According to RPBE, interstitial N at the Σ7 (321)[-111] symmetric tilt grain boundary in CsCl-type NiAl (solute coverage 1.09 atoms/nm²) (remark: not checked against measurements) has a segregation energy relative to the equivalent site in bulk NiAl (negative if bound), most stable site of -1.02 eV.